monoclinic SnCs₂TeS₂ [No. 12] by r2SCAN+rVV10 => b-axis hole mass m_h,b 0.58 m_e, hole effective mass at 2° from [101̄] 1.9 m_e, hole effective mass at 19° from [101] 4.7 m_e
triclinic C₂₂H₃₆N₄O₈ [No. 2] by r2SCAN+rVV10 => effective mass of holes at 6° to the c-axis 26 m_e